First-principles data

| crystal | space group | method | remark | formation energy referenced to the Fm-3m phases of LiF and LiH [meV atom⁻¹] |
|---|---|---|---|---|
| Li2HF | C2/m | optB88-vdW | doubtful: it includes the strain energy of another functional's geometry | 19.18 |